[r2SCAN+rVV10] GaAs(110), with one OH on each top Ga and one H on each top As, etch step *AsH + HF(g) → F (on 1 Ga) + *AsH-H (HF splitting its H-F bond), A = 1.35 nm² per surface cell (remark: the surface is metastable, as it has a lower form): bond length of the newly formed As–H bond in the product state = 1.50 angstrom